sandwich of non-crystalline HfO2 between TiN(001) slabs (oxygen content raised by 5.2 atoms per nm²), Ti atom (bonded to 5 O at 1.80 to 2.22 Å and 1 N at 2.29 Å; 3.4 Å from the defect's centre; 2.1 Å into the amorphous HfO2 from the electrode's outer plane) at Cl on N's site (in the electrode's outer plane) in a stack by LAK ΔSCF on r2SCAN geometries (remark: atoms' shifts narrowly missed their lab check; one small model of the interface; the stack has a lower, rebuilt form; includes a wider rearrangement of the stack; atoms move off their sites; a final state screened by an electron from the metal, up to 1 eV under the poorly screened one) => Ti 2p core-level shift relative to the same atom in the defect-free structure 0.70 eV